First-principles data

## hexagonal InN(11-20)/tetragonal TaBO4(100) interface
r2SCAN+rVV10 with HSE06 band edges results
VBO (InN − TaBO4): 2.24 eV
CBO (InN − TaBO4): -2.37 eV

## P63/mmc Mg(0001) on P63/mmc Cd(0001)
r2SCAN+rVV10 results
separation work: 0.958 J/m2
shortest interatomic distance across the interface: 2.92 Å
work function of Mg minus that of Cd: -0.0171 eV

## film of cubic MgO(100) on cubic NaH(100)
r2SCAN+rVV10 results
separation work: 0.300 J/m2
shortest interatomic distance across the interface: 2.31 Å
interface dipole potential step ΔV: 0.425 eV

## film of orthorhombic CuSe2(010) on rhombohedral Ga2O3(10-11)
r2SCAN+rVV10 results
shortest interatomic distance across the interface: 2.21 Å
interface dipole potential step ΔV: -0.724 eV

## film of orthorhombic CuSe2(010) on rhombohedral InF3(10-14), lattice match 2
r2SCAN+rVV10 results
remark: this method failed a lab check: work of separation
separation work: 0.702 J/m2

## ZnIn2SnN4 (Pmn21, orthorhombic)
r2SCAN results
V/N: 14.5 Å³ per atom

## film of tetragonal ZnF2(101) on monoclinic Nb2O5(100)
r2SCAN+rVV10 results
separation work: 1.99 J/m2
shortest interatomic distance across the interface: 2.00 Å
interface dipole potential step ΔV: 0.00537 eV

## single-layer phosphorene supported on Pd(111)
r2SCAN+rVV10 results
remark: the sheet didn't stay whole
rigid work of separation: 2.84 J/m2
interlayer distance: 1.96 Å
work function Φ of the contact: 5.35 eV
shift of the vacuum level caused by the 2D overlayer: -0.774 eV

## Cu2Mg11S12 (P-3m1, trigonal)
DD-r2SCANH with spin-orbit coupling results
calculated VBM–CBM gap: 3.75 eV

## film of cubic Co(111) on hexagonal BaAgSb(0001)
r2SCAN+rVV10 results
shortest interatomic distance across the interface: 3.16 Å
interface dipole potential step ΔV: 3.75 eV

## Fe11Co7Al2 (P4/mmm, tetragonal)
r2SCAN results
maximum atomic magnetic moment μ_max: 3.04 Bohr magnetons
energy change from FM to the most stable non-FM ordering: 6 meV per magnetic atom

## InAs/In0.1875Al0.8125As0.375Sb0.625 interface, coherently strained to (001)-oriented InP
HSE06+SOC results
CBO (In0.1875Al0.8125As0.375Sb0.625 − InAs): 1.14 eV
VBO (InAs − In0.1875Al0.8125As0.375Sb0.625): -0.123 eV
calculated band gap of InAs: 0.319 eV
calculated band gap of In0.1875Al0.8125As0.375Sb0.625: 1.33 eV